Simulation summary

transition-state theory on rev-vdW-DF2//r2SCAN+rVV10 gives the reaction Hf(NMe2)4 → Hf(NMe2)3* + NMe2* (Hf(NMe2)4 = tetrakis(dimethylamido)hafnium) at a full inhibitor layer of 1-octanethiol (bound by OctSH → C8H17S* + ½ H2; 5.7 per nm²), less one molecule per cell, on bare Ru(0001) (1.57 nm² cell, gas at 10 Pa) (remark: not checked against measurements; from a constrained structure, not a true saddle; the final products' energy is unknown; the inhibitors move aside, over an unknown barrier; the reference layer relaxed to a lower form; with estimated vibrations) a log10(r_net / s⁻¹) per site at 150 °C, competing reactions neglected of -65.8, a log10(r_net / s⁻¹) per site at 250 °C, competing reactions neglected of -54.6 and a log10(r_net / s⁻¹) per site at 350 °C, competing reactions neglected of -46.8.
transition-state theory on rev-vdW-DF2//r2SCAN+rVV10 gives the reaction Ru(chd)(CO)2* + H2 → Ru(chd)(CO)(H2)* + CO on Ru(chd)(CO)₂*-decorated amorphous Al₂O₃ (7.2 OH per nm²), made by Ru(chd)(CO)₃ → Ru(chd)(CO)₂* + CO (supercell area 1.11 nm², p_gas = 10 Pa) (remark: not checked against measurements; one patch of a glass that a learned potential made; the ligand could probably leave far faster unaided; the slab has a lower form) a log10(r_net / s⁻¹) per site at 150 °C, competing reactions neglected of -16.6, a log10(r_net / s⁻¹) per site at 250 °C, competing reactions neglected of -12.5, a log10(r_net / s⁻¹) per site at 350 °C, competing reactions neglected of -9.6 and a log10(r_net / s⁻¹) per site at 450 °C, competing reactions neglected of -7.5.
transition-state theory on optB88-vdW//r2SCAN+rVV10 gives the reaction RuO4 → RuO3* + O* at a full inhibitor layer of methanesulfonic acid (bound by MeSO3H → CH3SO3* + ½ H2; 5.6 per nm²) on clean (100) surface of TiN (supercell area 1.78 nm², p_gas = 10 Pa) (remark: not checked against measurements; from a constrained structure, not a true saddle; its electronic state is in doubt; the adsorbed precursor is ionized, so this holds only at about one per cell; the final products' energy is unknown; with estimated vibrations) a log10(r_net / s⁻¹) per site at 150 °C, competing reactions neglected of -43.6, a log10(r_net / s⁻¹) per site at 250 °C, competing reactions neglected of -35.4 and a log10(r_net / s⁻¹) per site at 350 °C, competing reactions neglected of -29.8.
transition-state theory on ωB97M-V//r2SCAN+rVV10 predicts that the reaction [C8H17O3P]H* + HfCp(NMe2)3 → [C8H17O3P]Hf(C5H5)(NMe2)2* + HNMe2 (HfCp(NMe2)3 = (cyclopentadienyl)tris(dimethylamido)hafnium) at a full inhibitor layer of octylphosphonic acid (bound by OctPO3H2 + OH* → PC8H18O3* + H2O; 4.1 per nm²) on amorphous SiO₂ with 4.1×10¹⁴ OH/cm² (supercell area 1.45 nm², p_gas = 10 Pa) (remark: not checked against measurements; from a constrained structure, not a true saddle; one patch of a glass that a learned potential made; the final products' energy is unknown; the slab has a lower form; with estimated vibrations) has a log10(r_net / s⁻¹) per site at 150 °C, competing reactions neglected of -44.3, a log10(r_net / s⁻¹) per site at 250 °C, competing reactions neglected of -36.8 and a log10(r_net / s⁻¹) per site at 350 °C, competing reactions neglected of -31.7.